{"formula": "amorphous MgAl2O4", "case": "one N2 molecule, at one cell's lowest site, centred 2.28 Å from the nearest atom of the undisturbed glass, closest contact N to Mg 2.10 Å", "xc": "rev-vdW-DF2 on r2SCAN+rVV10 geometries", "remark": "not checked against measurements; a learned potential made the glass; bonds of the glass change", "E_sol (vs. free gas, < 0 if bound) [eV]": 0.78}
{"formula": "amorphous Na2Si2O5", "case": "one H2 molecule, at one cell's lowest site, centred 2.32 Å from the nearest atom of the undisturbed glass, closest contact H to O 2.33 Å", "xc": "r2SCAN+rVV10", "remark": "not checked against measurements; a learned potential made the glass", "E_sol (vs. free gas, < 0 if bound) [eV]": -0.14, "zero-point correction to the dissolution energy [eV]": 0.11}
{"formula": "RuSi", "sg": "Pm-3m, cubic", "case": "beryllium incorporated on the ruthenium sublattice (Be_Ru)", "xc": "optB86b-vdW on r2SCAN geometries", "remark": "not checked against measurements", "heat of solution of beryllium (references: bulk Be and bulk Ru) [eV]": 2.77}
{"formula": "IrSi", "sg": "Pnma, orthorhombic", "case": "antimony incorporated on the iridium sublattice (Sb_Ir)", "xc": "optB86b-vdW on r2SCAN geometries", "remark": "not checked against measurements", "heat of solution of antimony (references: bulk Sb and bulk Ir) [eV]": 2.83}
{"formula": "HfB2", "sg": "P6/mmm", "case": "Rh on B's site, rich limits set by the pure elements or spontaneous vacancies, ignoring other compounds", "xc": "optB86b-vdW on r2SCAN geometries", "remark": "not checked against measurements; may not be converged with the cell's size", "heat of solution of bulk rhodium at the Hf-rich limit [eV]": 2.89, "heat of solution of bulk rhodium at the B-rich limit [eV]": 4.45}
{"formula": "WC", "sg": "P-6m2", "case": "interstitial Be", "xc": "r²SCAN", "remark": "not checked against measurements", "solution energy of Be relative to bulk Be [eV]": 0.67}
{"formula": "Nb4N3", "sg": "I4/mmm, tetragonal", "case": "O trapped at a vacancy of N, the lowest of the inequivalent N sites, O next to 6 Nb, including the vacancy's formation, O taken from H2O with release of H2, removed N referred to the pure element", "xc": "RPBE on rescaled r2SCAN geometries", "remark": "not checked against measurements", "solution energy without ZPE correction [eV]": 1.08, "E_sol incl. r2SCAN ZPE [eV]": 0.86}
{"formula": "Nb2N", "sg": "P-31m, trigonal", "case": "tantalum incorporated on the niobium sublattice (Ta_Nb), rich limits set by the pure elements or spontaneous vacancies, ignoring other compounds", "xc": "PBEsol on r2SCAN geometries", "remark": "not checked against measurements", "heat of solution of bulk tantalum at the Nb-rich limit [eV]": 0.00, "heat of solution of bulk tantalum at the N-rich limit [eV]": -1.61}
{"formula": "TiAl3", "sg": "I4/mmm", "case": "S trapped at a vacancy of Al, the lowest of the inequivalent Al sites, S next to 4 Ti and 8 Al, including the vacancy's formation, S taken from H2S with release of H2, removed Al referred to the pure element", "xc": "r2SCAN+rVV10 on rescaled r2SCAN geometries", "remark": "not checked against measurements", "solution energy without ZPE correction [eV]": -0.05, "E_sol incl. r2SCAN ZPE [eV]": -0.14}
{"formula": "HfN", "sg": "Fm-3m, cubic", "case": "chromium in an interstitial position (Cr_i)", "xc": "PBEsol on r2SCAN geometries", "remark": "not checked against measurements", "solution energy of Cr relative to bulk Cr [eV]": 8.18}
{"formula": "W atom dissolved interstitially in amorphous Si3N4", "case": "charge +3, Fermi level at mid-gap, mean over cells' lowest sites", "xc": "DD-PBE0 on r2SCAN geometries", "remark": "not checked against measurements; a learned potential made the glass; the guest binds to a flaw of the glass in some cells; the glass settled further in some cells", "solution energy with a gas-phase W atom as reference [eV]": -2.92}
{"formula": "Mo2C", "sg": "Pbcn, orthorhombic", "case": "sodium in an interstitial position (Na_i)", "xc": "PBEsol on r2SCAN geometries", "remark": "not checked against measurements", "solution energy of Na relative to bulk Na [eV]": 6.70}
{"formula": "Ta2C", "sg": "P-3m1, trigonal", "case": "magnesium incorporated on the tantalum sublattice (Mg_Ta), rich limits set by the pure elements or spontaneous vacancies, ignoring other compounds", "xc": "PBEsol on r2SCAN geometries", "remark": "not checked against measurements", "heat of solution of bulk magnesium at the Ta-rich limit [eV]": 2.51, "heat of solution of bulk magnesium at the C-rich limit [eV]": 1.51}
{"formula": "TiSi2", "sg": "Fddd", "case": "Re on Si's site, rich limits set by the pure elements or spontaneous vacancies, ignoring other compounds", "xc": "r²SCAN", "remark": "not checked against measurements", "heat of solution of bulk rhenium at the Ti-rich limit [eV]": 0.82, "heat of solution of bulk rhenium at the Si-rich limit [eV]": 1.61}
{"formula": "TiC", "sg": "Fm-3m, cubic", "case": "iron incorporated on the titanium sublattice (Fe_Ti)", "xc": "RPBE on r2SCAN geometries", "remark": "not checked against measurements", "heat of solution of iron (references: bulk Fe and bulk Ti) [eV]": 3.45}
{"formula": "WN", "sg": "Pm-3m", "case": "In on W's site", "xc": "RPBE on r2SCAN geometries", "remark": "not checked against measurements", "heat of solution of indium (references: bulk In and bulk W) [eV]": 3.96}
{"formula": "extra Y atom in porous organosilicate glass (SiCOH) with two methyl groups to three Si", "case": "charge +1, Fermi level at mid-gap, mean over cells' lowest sites", "xc": "r²SCAN", "remark": "not checked against measurements; the glass is a bond-switching model", "solution energy relative to bulk Y [eV]": -1.02, "solution energy with a gas-phase Y atom as reference [eV]": -5.13}
{"formula": "CoSi2", "sg": "Fm-3m, cubic", "case": "cadmium incorporated on the silicon sublattice (Cd_Si), rich limits set by the pure elements or spontaneous vacancies, ignoring other compounds", "xc": "RPBE on r2SCAN geometries", "remark": "not checked against measurements", "heat of solution of bulk cadmium at the Co-rich limit [eV]": 1.89, "heat of solution of bulk cadmium at the Si-rich limit [eV]": 2.51}
{"formula": "Ta2AlC", "sg": "P63/mmc", "case": "N trapped at a vacancy of Al, N next to 3 Al and 2 Ta, including the vacancy's formation, N taken from NH3 with release of H2, removed Al referred to the pure element", "xc": "r2SCAN+rVV10 on rescaled r2SCAN geometries", "remark": "not checked against measurements; a site further from the vacancy may bind it more", "solution energy without ZPE correction [eV]": 2.39, "E_sol incl. r2SCAN ZPE [eV]": 1.98}
{"formula": "Zn atom dissolved interstitially in amorphous Ni60Nb40", "case": "relaxed from the largest voids, mean over sites", "xc": "PBEsol on r2SCAN geometries", "remark": "not checked against measurements; a learned potential made the glass", "solution energy relative to bulk Zn [eV]": 0.48, "solution energy at the transition state of the lowest-barrier hop (bulk Zn reference) [eV]": 1.73}
{"formula": "extra iridium atom in phosphosilicate glass with a 1:8 P-to-Si ratio", "case": "charge 0, mean over cells' lowest sites", "xc": "r²SCAN", "remark": "not checked against measurements; the glass is a bond-switching model", "solution energy relative to bulk Ir [eV]": 4.08, "solution energy with a gas-phase Ir atom as reference [eV]": -3.02}
{"formula": "NbN", "sg": "P-6m2, hexagonal", "case": "tin in an interstitial position (Sn_i)", "xc": "optB86b-vdW on r2SCAN geometries", "remark": "not checked against measurements; it pushes an atom of N off its site", "solution energy of Sn relative to bulk Sn [eV]": 13.66}
{"formula": "Ti2N", "sg": "P42/mnm, tetragonal", "case": "zirconium incorporated on the titanium sublattice (Zr_Ti)", "xc": "PBEsol on r2SCAN geometries", "remark": "not checked against measurements", "heat of solution of zirconium (references: bulk Zr and bulk Ti) [eV]": 0.59}
{"formula": "Ti2AlC", "sg": "P63/mmc", "case": "Ga on Al's site", "xc": "RPBE on r2SCAN geometries", "remark": "not checked against measurements", "heat of solution of gallium (references: bulk Ga and bulk Al) [eV]": -0.17}
{"formula": "NbSi2", "sg": "P6222, hexagonal", "case": "indium in an interstitial position (In_i)", "xc": "RPBE on r2SCAN geometries", "remark": "not checked against measurements; it pushes an atom of Si off its site", "solution energy of In relative to bulk In [eV]": 4.84}
{"formula": "Ta5N6", "sg": "P63/mcm", "case": "Re on Ta's site, the lowest of the inequivalent sites", "xc": "optB86b-vdW on r2SCAN geometries", "remark": "not checked against measurements", "heat of solution of rhenium (references: bulk Re and bulk Ta) [eV]": 2.85}
{"formula": "Nb", "sg": "Im-3m", "case": "interstitial Cl, most stable site, Cl next to 6 Nb, Cl taken from HCl with release of H2", "xc": "r²SCAN", "remark": "not checked against measurements", "solution energy without ZPE correction [eV]": 1.62, "dissolution energy including zero-point vibrational energy [eV]": 1.64}
{"formula": "In2O3 (amorphous)", "case": "one He atom, at one cell's lowest site, centred 2.18 Å from the nearest atom of the undisturbed glass, closest contact He to O 2.28 Å", "xc": "rev-vdW-DF2 on r2SCAN+rVV10 geometries", "remark": "not checked against measurements; a learned potential made the glass", "E_sol (vs. free gas, < 0 if bound) [eV]": 0.56}
{"formula": "AlTiN2", "sg": "I41/amd, tetragonal", "case": "beryllium incorporated on the aluminum sublattice (Be_Al), an ordered alloy", "xc": "optB86b-vdW on r2SCAN geometries", "remark": "not checked against measurements", "heat of solution of beryllium (references: bulk Be and bulk Al) [eV]": 0.89}
{"formula": "VSi2", "sg": "P6222, hexagonal", "case": "Br trapped at a vacancy of Si, Br next to 5 V and 9 Si, including the vacancy's formation, Br taken from HBr with release of H2, removed Si referred to the pure element", "xc": "r²SCAN", "remark": "not checked against measurements", "solution energy without ZPE correction [eV]": 4.06, "dissolution energy including zero-point vibrational energy [eV]": 4.07}
{"formula": "Ta4N3", "sg": "I4/mmm, tetragonal", "case": "ruthenium incorporated on the nitrogen sublattice (Ru_N), vacancy-ordered rock-salt structure, the lowest of the inequivalent sites", "xc": "RPBE on r2SCAN geometries", "remark": "not checked against measurements", "solution energy of Ru relative to bulk Ru and N2 [eV]": 6.88}
{"formula": "NiSi", "sg": "Pnma, orthorhombic", "case": "vanadium in an interstitial position", "xc": "optB86b-vdW on r2SCAN geometries", "remark": "not checked against measurements; it pushes an atom of Ni off its site", "solution energy of V relative to bulk V [eV]": 1.74}